Computed values

## La$_{3}$Ag$_{2}$Au$_{2}$Sn$_{4}$ [Imm2]
r2SCAN+SOC results
remark: doubtful: it includes the strain energy of another functional's geometry
mixing enthalpy with respect to C2/m La$_{3}$Ag$_{4}$Sn$_{4}$ and C2/m La$_{3}$Au$_{4}$Sn$_{4}$: -5.267 meV per atom